First-principles data

Mg₃Br₄Cl₂, sheet by PBEsol (remark: doubtful: the cell and its end members may not have kept one structure) -> alloy formation energy referenced to the corresponding MgCl₂ and MgBr₂ sheets 2.524 meV/atom